Calculated properties

rev-vdW-DF2//r2SCAN+rVV10 predicts that BCl3 adsorbed on amorphous Si3N4 with 4.3 NH2 and 4.3 NH per nm² (coverage 0.86 per nm², intact) (remark: not checked against measurements; one small patch, and a learned potential made the glass; the surface is metastable, as it has a lower form) has an adsorption energy, defined as E(adsorbate/surface) − E(surface) − E(free adsorbate) of -1.68 eV.

rev-vdW-DF2//r2SCAN+rVV10 gives the reaction Si-H* + GaMe3 → Si-GaMe2* + CH4 (ligand exchange on a hydrogen-ended surface) on silicon (100)-(2×1) surface, dimer dangling bonds each saturated by one H (1.18 nm² supercell) (remark: not checked against measurements) a transition-state energy relative to the adsorbed state of 1.02 eV, a transition-state energy relative to the separated reactants of 0.61 eV, a barrier for the back reaction of the adsorbed products of 1.68 eV and a maximum uphill energy along the full pathway through desorption, from any state to any later one of 1.02 eV.

B3LYP-D4/C-PCM predicts that the Ga–P oxidation reaction between HO2⁻ and the Ga(OH)2(H2O)–PH2 molecular cluster model of GaP in aqueous solution (stepwise oxidation mechanism, 3 additional explicit waters, etchant concentration 1 mol/L) (remark: this method missed its lab check; B3LYP-D4 and ωB97M-V disagree, so the saddle may be misplaced; the metal has fewer neighbors than in many solids, so may react far more easily than its film; the metal may hold too few waters; ωB97M-V's barriers on metals are below measured ones) has a Gibbs free energy increase at 25 °C between the two points that define the ωB97M-V barrier of 75.1 kJ/mol.

LDA on r2SCAN+rVV10 geometries gives the 180° domain wall on (010) in polar orthorhombic (Pca21) Zr0.944Ti0.056O2 (with the tetragonal pattern kept and the polar layers in register, one random arrangement of 216 sites) (remark: not checked against measurements; the walls aren't all flat) a domain-wall energy of 269 mJ/m².

HSE06 hybrid DFT gives polar orthorhombic (Pca21) ZrO2 with La on 6.25% of the cation sites and H on 3.12% of the anion sites (zero stress, single Zr30La2O62H2 SQS, single domain, axis 1 ∥ long axis, axis 3 ∥ P (fluorite reference)) (remark: not checked against measurements) a second-order elastic constant C44 of 86 GPa, a second-order elastic constant C55 of 74 GPa and a second-order elastic constant C66 of 108 GPa.

r2SCAN meta-GGA predicts that Mn at the Σ19 (331)[1-10] symmetric tilt grain boundary in fcc Cu (substituting for Cu 3.5 Å from the boundary plane, one solute atom per 1.11 nm²) (remark: this method missed its lab check) has a segregation energy ΔE_seg from a bulk Cu substitutional site (negative if bound) of 0.06 eV.

r2SCAN+rVV10 predicts that isolated Sn atom on defective free-standing ML InSe (one V_Se, upper face) (adatom arriving from the upper side, at its relaxed position) has a Bader partial charge of tin of 0.09 e, an atomic moment of tin by Hirshfeld analysis of 0.81 μ_B, a total magnetic moment of 2 μ_B and a d_min(Sn–In) of 3.02 Å.

ωB97M-V//ωB97X-D3(BJ) predicts that the CH2F + O⁻ channel of DEA to gaseous CH2FO (parent molecule: fluoromethoxy radical) (remark: not checked against measurements) has a 0 K thermochemical limit for the reaction of 2.97 eV.

r2SCAN+rVV10//rev-vdW-DF2 gives the surface reaction Al(CH3)ClF_ads → Al(CH3)Cl_ads + F_ads on RhAl(110), Al/Rh termination (remark: this method puts whole depositions too far uphill) a Δ_rE for separately adsorbed species of 0.79 eV.

HSE06-D3(BJ)//r2SCAN+rVV10 gives the reaction PH2(tBu) → PH(tBu)* + H* (PH2(tBu) = (tert-butyl)phosphine) on amorphous Al2O3 film surface with an areal OH density of 7.2/nm² (surface cell area 1.11 nm²) (remark: r2SCAN+rVV10 missed its lab check on barriers; one patch of a glass that a learned potential made; the slab has a lower form) a ΔE‡ (from the adsorbed state) of 2.60 eV and a transition-state energy relative to the separated reactants of 1.53 eV.

rev-vdW-DF2 gives SiCl3F(a) → SiCl2F(a) + Cl(a) on the Si-terminated (112) face of the tetragonal polymorph of MoSi2 (remark: not checked against measurements) a Δ_rE for separately adsorbed species of -1.34 eV.

harmonic transition-state theory on optB88-vdW//rev-vdW-DF2 predicts that the surface step NH3* + F* → NH2* + HF* on the (211) face of iridium (remark: the same calculation in rev-vdW-DF2 missed its lab check on barriers; a lower minimum lies just before the saddle) has a log10 of the forward rate coefficient in s⁻¹ per surface site at 200 °C, for unit coverages of the reactants of 4.8, a log10 of the forward rate coefficient in s⁻¹ per surface site at 300 °C, for unit coverages of the reactants of 6.2 and a log10 of the forward rate coefficient in s⁻¹ per surface site at 400 °C, for unit coverages of the reactants of 7.1.